Calculated properties

Compound & Symmetry & Case & Functional & Remark & Result \\
\hline
alpha-quartz SiO2 & P3221 & Al on Si's site next to Sn on Si's site, net spin 1 μB at charge 0 and 0 μB at charge -1 & DD-r2SCAN + one-dimensional multiphonon theory with HSE06 coupling & the pair isn't bound at some charges; from an extrapolated curve; depends on where the coupling is taken; such values missed their lab check badly, and real capture can be far faster & hole-capture cross section of the -1 charge state at room temperature, direct multiphonon process 8.9e-18 cm² \\
hydroxylated (0001) surface of α-Al$_{2}$O$_{3}$ with a bridging OH density of 15.3 nm⁻² & - & C atom (in a molecule with no bond to the surface; bonded to 2 H and 2 C) of intact adsorbed EtCOOH, coverage 0.73 per nm² & r2SCAN ΔSCF on r2SCAN+rVV10 geometries & not checked against measurements & core-level C 1s binding-energy shift (relative to C bonded to 2 H and 2 C in gaseous EtCOOH) -1.11 eV; initial-state part of the C 1s shift (relative to C bonded to 2 H and 2 C in gaseous EtCOOH) -0.37 eV; final-state (screening) part of the C 1s shift (relative to C bonded to 2 H and 2 C in gaseous EtCOOH) -0.74 eV \\
amorphous Ga2O3 & - & one Ar atom, at one cell's bottleneck, in a ring of 5 Ga and 5 O atoms, centred 1.67 Å from the nearest atom of the undisturbed glass, closest contact Ar to O 2.36 Å & r2SCAN on r2SCAN+rVV10 geometries & not checked against measurements; a learned potential made the glass; bonds of the glass change; a lower path may be missing; the top is approximate, as no saddle converged & E$_{a}$ for permeation (highest transition state on the easiest route through the glass vs. the free gas) 5.02 eV; activation energy for diffusion, from the most stable site to the top of the easiest path through the glass 4.50 eV \\
cubic ruthenium monosilicide (RuSi) & Pm$\bar{3}$m & I trapped at a vacancy of Ru, I next to 8 Si and 6 Ru & DFT-r2SCAN & - & energy quantum of the softest of the three localised iodine vibrations with the host held fixed 16 meV; I LVM energy (middle of 3 modes, fixed host) 16 meV; ħω_max of the three I modes (fixed host) 16 meV \\